Computed values

[PET-OMat-S (machine-learned potential)] Hf₄Fe₂IrRh [P4/mmm]: bulk elastic modulus = 172 GPa
[AM05] Cr₅Ir [P4/mmm], -3% biaxial strain in the (001) plane: total magnetic moment per atom = 0.00 μB/atom